Simulation summary

When Mg₂Zn₂S₃Te (P3m1) is calculated with PET-OMAD-S (machine-learned potential), the ΔE_f is -0.90 eV atom⁻¹.
When Sr2ScWS3O3 (Cm) is calculated with vdW-DF-cx (remark: doubtful: it includes the strain energy of another functional's geometry), the ΔE_f is -2.28 eV atom⁻¹.
We ran optB88-vdW on Ti₂Zn₂InGa (P-6m2) (remark: doubtful: it includes the strain energy of another functional's geometry) and found that its ΔE_f is -0.16 eV atom⁻¹.
When MoSnSSe3 (P3m1) is calculated with r2SCAN+rVV10, the ΔE_f is -0.38 eV atom⁻¹.
When PbZn₃TeSe₃ (Pm) is calculated with PBEsol, the ΔE_f is -0.45 eV atom⁻¹.
When W₄Se₅Te₃ (P3m1) is calculated with rVV10, the ΔE_f is -0.25 eV atom⁻¹.
When MgHf2Sn (P4/mmm) is calculated with r2SCAN, the ΔE_f is -0.19 eV atom⁻¹.
When LiZnSbO₄ (I-4) is calculated with HSE06, the ΔE_f is -1.51 eV atom⁻¹.
When CaPt₂B₂C (I4/mmm) is calculated with r2SCAN+rVV10, the ΔE_f is -0.60 eV atom⁻¹.
When double perovskite Sr2AlTaO6 (Fm-3m) is calculated with HSE06, the ΔE_f is -3.21 eV atom⁻¹.
When LiSrSb (P-6m2) is calculated with r2SCAN, the ΔE_f is -1.04 eV atom⁻¹.
We ran optB86b-vdW on MoWC2 (P-1) (remark: doubtful: it includes the strain energy of another functional's geometry) and found that its ΔE_f is 0.27 eV atom⁻¹.
We ran vdW-DF3-opt2 on MgSc2Se4 (R-3m) and found that its ΔE_f is -1.37 eV atom⁻¹.
We ran PBEsol on BaCuF₄ (P4/mbm) and found that its ΔE_f is -2.69 eV atom⁻¹.
When Ge₅SiC₂ (R3m) is calculated with PBEsol, the ΔE_f is 0.51 eV atom⁻¹.
When V₃Rh₅ (Amm2) is calculated with PET-MAD-S 1.6 (machine-learned potential), the ΔE_f is -0.42 eV atom⁻¹.
When MgZr₂Al (P4/mmm) is calculated with HSE06, the ΔE_f is -0.20 eV atom⁻¹.
When Ti₃C₂N (P-3m1) is calculated with LDA (remark: doubtful: it includes the strain energy of another functional's geometry), the ΔE_f is -1.35 eV atom⁻¹.
We ran MS-B86bl on Ca₂Al₂Se₅ (Ima2) and found that its ΔE_f is -1.29 eV atom⁻¹.
We ran HSE06 on Pd₂P₄S₁₁O (P2) and found that its ΔE_f is -0.37 eV atom⁻¹.
When Ti₄AuC₂S (P-6m2) is calculated with OFR2 (remark: doubtful: it includes the strain energy of another functional's geometry), the ΔE_f is -1.09 eV atom⁻¹.
We ran r2SCAN on AgCuS (silver copper sulfide) (P6₃/mmc) and found that its ΔE_f is -0.13 eV atom⁻¹.
We ran optPBE-vdW on BaPt2Cu2 (I4/mmm) and found that its ΔE_f is -0.38 eV atom⁻¹.
We ran MS-B86bl on NbWMoC₃ (Amm2) and found that its ΔE_f is -0.12 eV atom⁻¹.
We ran PET-OMat-S (machine-learned potential) on GaAl₂B₂N₅ (R3m) and found that its ΔE_f is -0.84 eV atom⁻¹.
When GaSbS₂ (P2/c) is calculated with LDA, the ΔE_f is -0.50 eV atom⁻¹.
We ran TM on LuScAl4S8 (C2/m) (remark: doubtful: it includes the strain energy of another functional's geometry) and found that its ΔE_f is -1.29 eV atom⁻¹.
When Rb2KAu3Bi2 (R-3m) is calculated with HSE06, the ΔE_f is -0.39 eV atom⁻¹.
When Ta₃Si (Pm-3m) is calculated with HSE06 (remark: doubtful: it includes the strain energy of another functional's geometry), the ΔE_f is -0.23 eV atom⁻¹. As measured, Ta3Si (P42/n) has a formation enthalpy of -154 kJ/mol (298 K).
We ran HSE06 on VMnIn (I4mm) and found that its ΔE_f is 0.61 eV atom⁻¹.
When MgSnAsSb (R3m) is calculated with PBEsol, the ΔE_f is -0.19 eV atom⁻¹.
We ran r2SCAN on RbNa₂SbSeS₃ (Cm) and found that its ΔE_f is -1.01 eV atom⁻¹.